Computed values

interstitial Ba in a-SiN:H with 20 at.% H (in the +2 charge state, mean over the most stable site of each cell) was studied in DFT (r2SCAN) (remark: this method missed its lab check; the glass is a bond-switching model; the guest binds to a flaw of the glass in some cells), where its distance from Ba to its nearest atom equals 2.65 Å.